Simulation summary

LaSnZn in P63/mmc, #194; r2SCAN+rVV10; crystal density 6.90 g/cc; decomposition energy ΔE_d (compound minus competing phases) -87 meV per atom; energy of cohesion 3.91 eV per atom; density of states at the Fermi level 0.15 per eV per atom
KPSn in P63mc, #186; r2SCAN+rVV10; crystal density 3.60 g/cc; energy of cohesion 3.11 eV per atom
AuLa4Pt2 in I-42d, #122; r²SCAN; crystal density 9.66 g/cc; decomposition energy ΔE_d (compound minus competing phases) 33 meV per atom; energy of cohesion 5.34 eV per atom; density of states at the Fermi level 1.19 per eV per atom
As2K2Sn in Ibam, #72; r2SCAN+rVV10; crystal density 3.48 g/cc; decomposition energy ΔE_d (compound minus competing phases) 14 meV per atom; energy of cohesion 2.82 eV per atom
CaLa3P2Se2 in R-3m, #166; r²SCAN; crystal density 5.08 g/cc; decomposition energy ΔE_d (compound minus competing phases) 5 meV per atom; energy of cohesion 5.32 eV per atom; density of states at the Fermi level 0.18 per eV per atom
niobium oxydichloride (NbOCl2) in C2, #5; rev-vdW-DF2; crystal density 3.68 g/cc; decomposition energy ΔE_d (compound minus competing phases) -37 meV per atom
CsAg(OH)2 in C2; r²SCAN; crystal density 4.43 g/cc; decomposition energy ΔE_d (compound minus competing phases) 44 meV per atom; energy of cohesion 3.31 eV per atom
CaCu2H4 in P4/mmm, #123; r²SCAN; crystal density 3.50 g/cc; energy of cohesion 2.86 eV per atom; density of states at the Fermi level 0.067 per eV per atom
BeF6Ra2 in Fm-3m, #225; r²SCAN; crystal density 7.15 g/cc; decomposition energy ΔE_d (compound minus competing phases) 128 meV per atom; energy of cohesion 5.17 eV per atom
hydronium nitrate ((H3O)NO3) in R3, #146; r2SCAN+D3; crystal density 1.86 g/cc; decomposition energy ΔE_d (compound minus competing phases) 9 meV per atom [lab value: (H3O)NO3 (solid, Pna21): density = 1.764 g/cm³ (194 K)]
yttrium metaborate (YB3O6) in P-6c2, #188; r²SCAN; crystal density 2.31 g/cc; decomposition energy ΔE_d (compound minus competing phases) 97 meV per atom; energy of cohesion 6.84 eV per atom
tantalum phosphide (TaP) in P63/mmc, #194; r²SCAN; crystal density 11.22 g/cc; energy of cohesion 6.60 eV per atom; density of states at the Fermi level 0.40 per eV per atom [lab value: TaP (α): density = 11.04 g/cm³ (X-ray)]
LiNi2O4 in P2/m, #10; r²SCAN; crystal density 4.74 g/cc; decomposition energy ΔE_d (compound minus competing phases) 45 meV per atom; energy of cohesion 4.48 eV per atom
TiBr2 in P63/mmc; optB86b-vdW; crystal density 5.09 g/cc [lab value: TiBr2 (CdI2 type, P-3m1): density = 4.66 g/cm³ (X-ray diffraction)]
lithium nitrate (LiNO3) in R-3c, #167; r2SCAN+rVV10; crystal density 2.49 g/cc; decomposition energy ΔE_d (compound minus competing phases) -278 meV per atom; energy of cohesion 4.08 eV per atom [lab value: density = 2.4 g/cm³ (298 K)]
NiPt2Zr in I4/mmm, #139; r²SCAN; crystal density 14.61 g/cc; decomposition energy ΔE_d (compound minus competing phases) 42 meV per atom; energy of cohesion 6.30 eV per atom; density of states at the Fermi level 0.45 per eV per atom
BeSiZr in P-6m2, #187, NM calculation; r²SCAN; crystal density 4.88 g/cc; energy of cohesion 5.50 eV per atom; density of states at the Fermi level 0.105 per eV per atom [lab value: BeSiZr (filled NiAs type, P63/mmc): density = 4.95 g/cm³ (X-ray diffraction)]
O6SnZr2 in C2/m, #12; r2SCAN+rVV10; crystal density 5.89 g/cc; decomposition energy ΔE_d (compound minus competing phases) 150 meV per atom; energy of cohesion 6.65 eV per atom
ditungsten boride (W2B) in I4/m, #87; r²SCAN; crystal density 17.08 g/cc; energy of cohesion 7.64 eV per atom; density of states at the Fermi level 0.52 per eV per atom [lab value: W2B (tetragonal, I4/mcm): density = 17.09 g/cm³ (theoretical (X-ray) density)]
TlAgTe in F-43m; r²SCAN; crystal density 8.33 g/cc; decomposition energy ΔE_d (compound minus competing phases) 81 meV per atom; energy of cohesion 2.59 eV per atom
Sn5Sr in Immm, #71; r²SCAN; crystal density 6.38 g/cc; decomposition energy ΔE_d (compound minus competing phases) 70 meV per atom; energy of cohesion 3.25 eV per atom; density of states at the Fermi level 0.40 per eV per atom
Ba2Sb in I4/mmm; r²SCAN; crystal density 5.03 g/cc; decomposition energy ΔE_d (compound minus competing phases) 26 meV per atom; energy of cohesion 3.30 eV per atom; density of states at the Fermi level 0.42 per eV per atom [lab value: density = 5.23 g/cm³ (La2Sb type, X-ray diffraction)]
CsWO3F in Cmc21; r²SCAN; crystal density 6.34 g/cc; energy of cohesion 5.61 eV per atom
BeCa2Pd3 in R-3m, #166; r²SCAN; crystal density 6.46 g/cc; decomposition energy ΔE_d (compound minus competing phases) 25 meV per atom; energy of cohesion 4.01 eV per atom; density of states at the Fermi level 0.30 per eV per atom